Computed values

wurtzite zinc(II) oxide, nitrogen–copper complex (N_O–Cu_Zn), charge -1, spin 1/2, about C3v symmetry, nucleus: Cu with 1 N at 1.87 Å and 3 O at 2.04 Å, part of the defect and with the most spin by HSE06 (remark: transition-metal guests' couplings missed their lab check; much of the isotropic part may be the PAW potential's error; the orbital term is left out, and may be large) → copper-63 hyperfine interaction along the principal axis of weakest coupling -276 MHz, ⁶³Cu hyperfine A-tensor eigenvalue with the second-largest absolute value -276 MHz, ⁶³Cu principal hyperfine coupling constant (largest in magnitude) 569 MHz, core-polarization contribution to the isotropic hyperfine coupling constant of ⁶³Cu -195 MHz